Computed values

ScHf$_{2}$Ir$_{2}$PtBiSb$_{2}$ (Imm2) was studied in DFT (r2SCAN), where its compression modulus equals 145 GPa. Within DFT (r2SCAN), CoNi (I41/amd) is found to have a ρ of 9.20 g cm⁻³, an energy above the convex hull of competing phases of 17 meV atom⁻¹, a crystal binding energy relative to isolated atoms of 4.67 eV atom⁻¹ and a total DOS at the Fermi energy of 0.76 per eV per atom. Na2Si2O5 (Pbcn) was studied in hybrid DFT (HSE06), where its calculated smallest direct band-gap energy E$_{g}$,dir equals 6.45 eV. TiSi2-type titanium digermanide was studied in DFT (PBEsol), where its magnetic moment per atom equals 0.00 Bohr magnetons per atom.